Calculated properties

tetragonal MoVN in P4/nmm, #129; DFT-PBEsol; DOS within ~0.2 eV of EF: 0.538 states/eV per atom
trigonal Al4Cu2Ni3Pt in P3m1, #156; r2SCAN+rVV10; DOS within ~0.2 eV of EF: 0.497 states/eV per atom
rutile VO2 in P42/mnm, (110) surface, 9.6 Å film; vdW-DF2; DOS within ~0.2 eV of EF: 0.379 states/eV per atom; DOS spin polarization near EF: 99.70 %; largest local spin magnetic moment μ_spin: 1.562 μ_B
WRuCu2Al6 in Amm2, (010) surface, 6.4 Å film; DFT-r2SCAN (remark: doubtful); DOS within ~0.2 eV of EF: 0.411 states/eV per atom
hexagonal Al3Ni2IrY3(10-10) in P-62m, #189, 6.0 Å thick film; DFT-PBEsol; DOS within ~0.2 eV of EF: 0.766 states/eV per atom
tetragonal Zn4LaMg2(100) in I4/mmm, #139, 10.4 Å thick film; r2SCAN+SOC (remark: doubtful); DOS within ~0.2 eV of EF: 0.451 states/eV per atom
trigonal V2CS2 in P-3m1, #164, 2D form, 3-layer; r2SCAN+D3(BJ); DOS within ~0.2 eV of EF: 0.328 states/eV per atom
NbPt8 in I4/mmm, (001) surface, 5.9 Å film; DFT-r2SCAN; DOS within ~0.2 eV of EF: 0.897 states/eV per atom